At the r²SCAN+rVV10 level, EuAtBr (Pnma) shows a normalized first moment of the occupied Br 4p projected density of states about the VBM of -4.52 eV.
According to r²SCAN+U, tetragonal CoCrWO6 (#102) has an absolute value of eQV_zz/h at the chromium nucleus of 1.52 MHz, a maximum chromium nuclear quadrupole resonance (NQR) frequency of 0.843 MHz, an EFG tensor eigenvalue V_zz for W of -11.2 ×10²¹ V/m² and a quadrupole asymmetry parameter for tungsten of 0.36.